First-principles data

With B3LYP-D4/C-PCM, we obtain for the second transition state in the aqueous cleavage of the Ga-O bond of Ga(OH)2(H2O)-OGa(OH)2(H2O) (a cluster model of Ga2O3) by F⁻ (3 further explicit waters, etchant at 1 mol/L, a path on which the metal first binds the new group; at this point: Ga-O breaks) an interatomic distance r(Ga-O) for the bond to the departing group of 2.734 Å and an imag. freq. (abs. value) of 82 1/cm.
With ωB97M-V//ωB97X-D3(BJ), we obtain for the gas-phase dissociation MoOCl(NEtMe)⁺ → MoCl(NEtMe) + O⁺ (remark: not checked against measurements) a dissociation energy at 0 K of 12.82 eV.